Simulation summary

PBE+D4 predicts that Hg2BiCl (R3m) (at 1.5 GPa) has a density of states N(E) averaged over approximately E_F ± 0.2 eV of 0.382 states/eV per atom.

r2SCAN gives SrCaNb2O6 (Fm-3m) a density of states N(E) averaged over approximately E_F ± 0.2 eV of 0.238 states/eV per atom.

PBEsol predicts that Sn2Si3C4Ge (R3m) (+0.5% biaxial strain in the (0001) plane) has a density of states N(E) averaged over approximately E_F ± 0.2 eV of 0.103 states/eV per atom, a ΔE vs. the undeformed cell of 0.658 meV atom⁻¹ and a ⟨σ_∥⟩ (tension positive) of 1.539 GPa.

PBE gives NiAs-type VP a density of states N(E) averaged over approximately E_F ± 0.2 eV of 0.650 states/eV per atom and an average Fermi velocity of 2.335 10⁵ m/s.